Simulation summary

Formula, Space group, Functional, Density of states at the Fermi level [per eV per atom]
Fe₄Pd₅Pt, "P4/mmm, tetragonal", r2SCAN, 0.67
Y₅Mg, "C2/m, monoclinic", r2SCAN, 1.37
Mg₃Pd₄Bi, "R3̄m, rhombohedral", r2SCAN, 0.28
Tb₂Mo₃Si₄, "P2₁/c, monoclinic", r2SCAN, 0.34
WNi₁₄Zn, "P4/mmm, tetragonal", r2SCAN, 0.92
PrNiP, "P6₃/mmc, hexagonal", r2SCAN, 0.64
Cu₂PdSe₄, "Imma, orthorhombic", r2SCAN, 0.59
Ni₆AlAs, "P4/mmm, tetragonal", r2SCAN, 0.58
Ag₅Al₃, "Pmm2, orthorhombic", r2SCAN, 0.30
Ta₄GeSi, "P4/mcc, tetragonal", r2SCAN, 0.55
LaAl₄, "I4/mmm, tetragonal", r2SCAN, 0.50
RuAl₅, "P6̄2m, hexagonal", r2SCAN, 0.39
Fe₂B₃, "P6₃/mmc, hexagonal", r2SCAN, 0.26
Ce3AlCrS7, P63, r2SCAN, 0.10
CrMn2Pt, P4/mmm, r2SCAN, 0.34
MgIn₅, "P6̄m2, hexagonal", r2SCAN, 0.44